{"formula": "Sn2InN", "sg": "R-3m", "xc": "DFT-HSE06", "heat of formation [eV/atom]": 0.41}
{"formula": "La4AsPCl4", "sg": "C2/m", "xc": "rVV10", "heat of formation [eV/atom]": -2.12}